Simulation summary

Formula  Symmetry  Theory  Result
Rh2GeS5  P2/m  PET-MAD, harmonic, on a structure that the potential relaxed and DFT didn't  wavenumber of the lowest-lying q = 0 optical phonon computed with an ML potential (negative for an unstable mode) 59 cm^-1; highest Γ-point phonon frequency without LO-TO splitting (machine-learning potential) 438 cm^-1; lowest phonon frequency at cell-doubling wavevectors from a machine-learning potential (negative if imaginary) -9 cm^-1; upper limit of the phonon spectrum predicted by an ML potential 442 cm^-1
IrVO3  Pm  PET-OMat, harmonic, on a structure that the potential relaxed and DFT didn't  wavenumber of the lowest-lying q = 0 optical phonon computed with an ML potential (negative for an unstable mode) 19 cm^-1; highest Γ-point phonon frequency without LO-TO splitting (machine-learning potential) 782 cm^-1; lowest phonon frequency at cell-doubling wavevectors from a machine-learning potential (negative if imaginary) -49 cm^-1; wavenumber of the largest imaginary mode from a machine-learned force field (written as negative, 0 if absent) -49 cm^-1; upper limit of the phonon spectrum predicted by an ML potential 784 cm^-1
Ba2MnF7  C2/m  PET-OMat, harmonic, on a structure that the potential relaxed and DFT didn't  wavenumber of the lowest-lying q = 0 optical phonon computed with an ML potential (negative for an unstable mode) 62 cm^-1; highest Γ-point phonon frequency without LO-TO splitting (machine-learning potential) 585 cm^-1; lowest phonon frequency at cell-doubling wavevectors from a machine-learning potential (negative if imaginary) -71 cm^-1; wavenumber of the largest imaginary mode from a machine-learned force field (written as negative, 0 if absent) -71 cm^-1; upper limit of the phonon spectrum predicted by an ML potential 629 cm^-1
AuSnF3  P-1  PET-MAD, harmonic, on a structure that the potential relaxed and DFT didn't  wavenumber of the lowest-lying q = 0 optical phonon computed with an ML potential (negative for an unstable mode) 6 cm^-1; highest Γ-point phonon frequency without LO-TO splitting (machine-learning potential) 590 cm^-1; lowest phonon frequency at cell-doubling wavevectors from a machine-learning potential (negative if imaginary) 3 cm^-1; wavenumber of the largest imaginary mode from a machine-learned force field (written as negative, 0 if absent) 0 cm^-1; upper limit of the phonon spectrum predicted by an ML potential 596 cm^-1; average phonon frequency from a machine-learning interatomic potential 218 cm^-1
CoPb  P4/nmm  PET-OMat, harmonic, on a structure that the potential relaxed and DFT didn't  wavenumber of the lowest-lying q = 0 optical phonon computed with an ML potential (negative for an unstable mode) 8 cm^-1; highest Γ-point phonon frequency without LO-TO splitting (machine-learning potential) 257 cm^-1; lowest phonon frequency at cell-doubling wavevectors from a machine-learning potential (negative if imaginary) 4 cm^-1; wavenumber of the largest imaginary mode from a machine-learned force field (written as negative, 0 if absent) 0 cm^-1; upper limit of the phonon spectrum predicted by an ML potential 265 cm^-1; average phonon frequency from a machine-learning interatomic potential 116 cm^-1
Tl2MoO6  C2/c  PET-MAD, harmonic, on a structure that the potential relaxed and DFT didn't  wavenumber of the lowest-lying q = 0 optical phonon computed with an ML potential (negative for an unstable mode) -3 cm^-1; highest Γ-point phonon frequency without LO-TO splitting (machine-learning potential) 879 cm^-1; lowest phonon frequency at cell-doubling wavevectors from a machine-learning potential (negative if imaginary) 13 cm^-1; upper limit of the phonon spectrum predicted by an ML potential 885 cm^-1
MnGeTeO6  P-31c  PET-OMat, harmonic, on a structure that the potential relaxed and DFT didn't  wavenumber of the lowest-lying q = 0 optical phonon computed with an ML potential (negative for an unstable mode) 68 cm^-1; highest Γ-point phonon frequency without LO-TO splitting (machine-learning potential) 692 cm^-1; lowest phonon frequency at cell-doubling wavevectors from a machine-learning potential (negative if imaginary) 45 cm^-1; wavenumber of the largest imaginary mode from a machine-learned force field (written as negative, 0 if absent) 0 cm^-1; upper limit of the phonon spectrum predicted by an ML potential 693 cm^-1; average phonon frequency from a machine-learning interatomic potential 380 cm^-1
BaSrGa2Se5  Pbca  PET-MAD, harmonic, on a structure that the potential relaxed and DFT didn't  wavenumber of the lowest-lying q = 0 optical phonon computed with an ML potential (negative for an unstable mode) 40 cm^-1; highest Γ-point phonon frequency without LO-TO splitting (machine-learning potential) 286 cm^-1; lowest phonon frequency at cell-doubling wavevectors from a machine-learning potential (negative if imaginary) 37 cm^-1; wavenumber of the largest imaginary mode from a machine-learned force field (written as negative, 0 if absent) 0 cm^-1; upper limit of the phonon spectrum predicted by an ML potential 286 cm^-1; average phonon frequency from a machine-learning interatomic potential 134 cm^-1
Rh2OS2  P3_221  PET-MAD, harmonic, on a structure that the potential relaxed and DFT didn't  wavenumber of the lowest-lying q = 0 optical phonon computed with an ML potential (negative for an unstable mode) 157 cm^-1; highest Γ-point phonon frequency without LO-TO splitting (machine-learning potential) 652 cm^-1; lowest phonon frequency at cell-doubling wavevectors from a machine-learning potential (negative if imaginary) 92 cm^-1; wavenumber of the largest imaginary mode from a machine-learned force field (written as negative, 0 if absent) 0 cm^-1; upper limit of the phonon spectrum predicted by an ML potential 679 cm^-1; average phonon frequency from a machine-learning interatomic potential 321 cm^-1
La3GaP4  P21/m  PET-MAD, harmonic, on a structure that the potential relaxed and DFT didn't  wavenumber of the lowest-lying q = 0 optical phonon computed with an ML potential (negative for an unstable mode) 15 cm^-1; highest Γ-point phonon frequency without LO-TO splitting (machine-learning potential) 361 cm^-1; lowest phonon frequency at cell-doubling wavevectors from a machine-learning potential (negative if imaginary) 8 cm^-1; wavenumber of the largest imaginary mode from a machine-learned force field (written as negative, 0 if absent) 0 cm^-1; upper limit of the phonon spectrum predicted by an ML potential 362 cm^-1; average phonon frequency from a machine-learning interatomic potential 170 cm^-1
Ti2VCoZnSi  Cmcm  PET-OMat, harmonic, on a structure that the potential relaxed and DFT didn't  wavenumber of the lowest-lying q = 0 optical phonon computed with an ML potential (negative for an unstable mode) 11 cm^-1; highest Γ-point phonon frequency without LO-TO splitting (machine-learning potential) 389 cm^-1; lowest phonon frequency at cell-doubling wavevectors from a machine-learning potential (negative if imaginary) -60 cm^-1; wavenumber of the largest imaginary mode from a machine-learned force field (written as negative, 0 if absent) -60 cm^-1; upper limit of the phonon spectrum predicted by an ML potential 398 cm^-1
TaPd2Ge3  Pmc2_1  PET-MAD, harmonic, on a structure that the potential relaxed and DFT didn't  wavenumber of the lowest-lying q = 0 optical phonon computed with an ML potential (negative for an unstable mode) 81 cm^-1; highest Γ-point phonon frequency without LO-TO splitting (machine-learning potential) 250 cm^-1; lowest phonon frequency at cell-doubling wavevectors from a machine-learning potential (negative if imaginary) 43 cm^-1; wavenumber of the largest imaginary mode from a machine-learned force field (written as negative, 0 if absent) 0 cm^-1; upper limit of the phonon spectrum predicted by an ML potential 260 cm^-1; average phonon frequency from a machine-learning interatomic potential 155 cm^-1
RuInAs2  Pmn2_1  PET-MAD, harmonic, on a structure that the potential relaxed and DFT didn't  wavenumber of the lowest-lying q = 0 optical phonon computed with an ML potential (negative for an unstable mode) 4 cm^-1; highest Γ-point phonon frequency without LO-TO splitting (machine-learning potential) 311 cm^-1; lowest phonon frequency at cell-doubling wavevectors from a machine-learning potential (negative if imaginary) 2 cm^-1; wavenumber of the largest imaginary mode from a machine-learned force field (written as negative, 0 if absent) 0 cm^-1; upper limit of the phonon spectrum predicted by an ML potential 311 cm^-1; average phonon frequency from a machine-learning interatomic potential 165 cm^-1
AgSbS2  Fd-3m  a learned potential, harmonic, on a structure that the potential relaxed and DFT didn't  wavenumber of the lowest-lying q = 0 optical phonon computed with an ML potential (negative for an unstable mode) -8 cm^-1; highest Γ-point phonon frequency without LO-TO splitting (machine-learning potential) 257 cm^-1; lowest phonon frequency at cell-doubling wavevectors from a machine-learning potential (negative if imaginary) -107 cm^-1; wavenumber of the largest imaginary mode from a machine-learned force field (written as negative, 0 if absent) -107 cm^-1; upper limit of the phonon spectrum predicted by an ML potential 271 cm^-1
LaCu2Au4  I4/mmm  PET-MAD, harmonic, on a structure that the potential relaxed and DFT didn't  wavenumber of the lowest-lying q = 0 optical phonon computed with an ML potential (negative for an unstable mode) 14 cm^-1; highest Γ-point phonon frequency without LO-TO splitting (machine-learning potential) 139 cm^-1; lowest phonon frequency at cell-doubling wavevectors from a machine-learning potential (negative if imaginary) -14 cm^-1; wavenumber of the largest imaginary mode from a machine-learned force field (written as negative, 0 if absent) -14 cm^-1; upper limit of the phonon spectrum predicted by an ML potential 144 cm^-1
VMoF8  P2_1/c  PET-OMat, harmonic, on a structure that the potential relaxed and DFT didn't  wavenumber of the lowest-lying q = 0 optical phonon computed with an ML potential (negative for an unstable mode) 11 cm^-1; highest Γ-point phonon frequency without LO-TO splitting (machine-learning potential) 688 cm^-1; lowest phonon frequency at cell-doubling wavevectors from a machine-learning potential (negative if imaginary) 7 cm^-1; wavenumber of the largest imaginary mode from a machine-learned force field (written as negative, 0 if absent) 0 cm^-1; upper limit of the phonon spectrum predicted by an ML potential 715 cm^-1; average phonon frequency from a machine-learning interatomic potential 282 cm^-1
Sr2HfZn  Pmma  PET-MAD, harmonic, on a structure that the potential relaxed and DFT didn't  wavenumber of the lowest-lying q = 0 optical phonon computed with an ML potential (negative for an unstable mode) 4 cm^-1; highest Γ-point phonon frequency without LO-TO splitting (machine-learning potential) 170 cm^-1; lowest phonon frequency at cell-doubling wavevectors from a machine-learning potential (negative if imaginary) 2 cm^-1; wavenumber of the largest imaginary mode from a machine-learned force field (written as negative, 0 if absent) 0 cm^-1; upper limit of the phonon spectrum predicted by an ML potential 180 cm^-1; average phonon frequency from a machine-learning interatomic potential 94 cm^-1
Ag2HfGeO5  Pnma  PET-MAD, harmonic, on a structure that the potential relaxed and DFT didn't  wavenumber of the lowest-lying q = 0 optical phonon computed with an ML potential (negative for an unstable mode) 28 cm^-1; highest Γ-point phonon frequency without LO-TO splitting (machine-learning potential) 761 cm^-1; lowest phonon frequency at cell-doubling wavevectors from a machine-learning potential (negative if imaginary) 17 cm^-1; wavenumber of the largest imaginary mode from a machine-learned force field (written as negative, 0 if absent) 0 cm^-1; upper limit of the phonon spectrum predicted by an ML potential 761 cm^-1; average phonon frequency from a machine-learning interatomic potential 341 cm^-1
CaAl2TaS6  P-1  PET-OMat, harmonic, on a structure that the potential relaxed and DFT didn't  wavenumber of the lowest-lying q = 0 optical phonon computed with an ML potential (negative for an unstable mode) 2 cm^-1; highest Γ-point phonon frequency without LO-TO splitting (machine-learning potential) 524 cm^-1; lowest phonon frequency at cell-doubling wavevectors from a machine-learning potential (negative if imaginary) 2 cm^-1; wavenumber of the largest imaginary mode from a machine-learned force field (written as negative, 0 if absent) 0 cm^-1; upper limit of the phonon spectrum predicted by an ML potential 526 cm^-1; average phonon frequency from a machine-learning interatomic potential 240 cm^-1
Ta3Sb4  C2/m  PET-MAD, harmonic, on a structure that the potential relaxed and DFT didn't  wavenumber of the lowest-lying q = 0 optical phonon computed with an ML potential (negative for an unstable mode) 12 cm^-1; highest Γ-point phonon frequency without LO-TO splitting (machine-learning potential) 210 cm^-1; lowest phonon frequency at cell-doubling wavevectors from a machine-learning potential (negative if imaginary) 6 cm^-1; wavenumber of the largest imaginary mode from a machine-learned force field (written as negative, 0 if absent) 0 cm^-1; upper limit of the phonon spectrum predicted by an ML potential 214 cm^-1; average phonon frequency from a machine-learning interatomic potential 132 cm^-1
Ti4C  C2/m  PET-MAD, harmonic, on a structure that the potential relaxed and DFT didn't  wavenumber of the lowest-lying q = 0 optical phonon computed with an ML potential (negative for an unstable mode) 17 cm^-1; highest Γ-point phonon frequency without LO-TO splitting (machine-learning potential) 688 cm^-1; lowest phonon frequency at cell-doubling wavevectors from a machine-learning potential (negative if imaginary) 7 cm^-1; wavenumber of the largest imaginary mode from a machine-learned force field (written as negative, 0 if absent) 0 cm^-1; upper limit of the phonon spectrum predicted by an ML potential 700 cm^-1; average phonon frequency from a machine-learning interatomic potential 285 cm^-1
Sc2WO5  C2/m  PET-MAD, harmonic, on a structure that the potential relaxed and DFT didn't  wavenumber of the lowest-lying q = 0 optical phonon computed with an ML potential (negative for an unstable mode) 141 cm^-1; highest Γ-point phonon frequency without LO-TO splitting (machine-learning potential) 778 cm^-1; lowest phonon frequency at cell-doubling wavevectors from a machine-learning potential (negative if imaginary) 51 cm^-1; wavenumber of the largest imaginary mode from a machine-learned force field (written as negative, 0 if absent) 0 cm^-1; upper limit of the phonon spectrum predicted by an ML potential 778 cm^-1; average phonon frequency from a machine-learning interatomic potential 364 cm^-1
BaPt2O5  P-3m1  PET-MAD, harmonic, on a structure that the potential relaxed and DFT didn't  wavenumber of the lowest-lying q = 0 optical phonon computed with an ML potential (negative for an unstable mode) -3 cm^-1; highest Γ-point phonon frequency without LO-TO splitting (machine-learning potential) 679 cm^-1; lowest phonon frequency at cell-doubling wavevectors from a machine-learning potential (negative if imaginary) -12 cm^-1; wavenumber of the largest imaginary mode from a machine-learned force field (written as negative, 0 if absent) -12 cm^-1; upper limit of the phonon spectrum predicted by an ML potential 679 cm^-1
Ti2CN4  Pnma  PET-MAD, harmonic, on a structure that the potential relaxed and DFT didn't  wavenumber of the lowest-lying q = 0 optical phonon computed with an ML potential (negative for an unstable mode) 92 cm^-1; highest Γ-point phonon frequency without LO-TO splitting (machine-learning potential) 1437 cm^-1; lowest phonon frequency at cell-doubling wavevectors from a machine-learning potential (negative if imaginary) 64 cm^-1; wavenumber of the largest imaginary mode from a machine-learned force field (written as negative, 0 if absent) 0 cm^-1; upper limit of the phonon spectrum predicted by an ML potential 1437 cm^-1; average phonon frequency from a machine-learning interatomic potential 534 cm^-1